1. LaBO3 (Pnma): HSE calculated electronic band gap 6.68 eV
2. HfO2: monoclinic HfO2 with 1 Ag, 1 F and 1 H added, in charge state +2, structure 152422: PBEsol energy change from the start 0.36 eV